Computed values

When YNbN2O [Ima2] is calculated with GGA-PBEsol, the CBM effective mass is 0.44 m0.